AlN, lithium–silicon defect pair (Li<sub>Al</sub>–Si<sub>Al</sub>), in its lowest form at each charge; DFT-HSE06 (remark: not checked against measurements); relaxation volume at charge -1, Fermi level at the top of the valence band: -0.5 Å³; charge-state -1 relaxation volume, Fermi level pinned to the conduction band edge: -7.5 Å³; rate of change of the formation energy with equibiaxial tensile strain in (001), charge -1, Fermi level at the top of the valence band: -115 meV/%; rate of change of the formation energy with uniaxial-stress tensile strain along [100], q = -1, Fermi energy at the valence band edge, lowest value over orientations: -53 meV/%; formation energy change per unit tensile strain under [100] uniaxial stress, highest value over orientations, q = -1, E<sub>F</sub> at the valence band maximum: -33 meV/%
ZrN [#225], antimony interstitial (Sb<sub>i</sub>); optB86b-vdW on r2SCAN geometries (remark: not checked against measurements; it pushes an atom of N off its site); solution energy of Sb relative to bulk Sb: 12.01 eV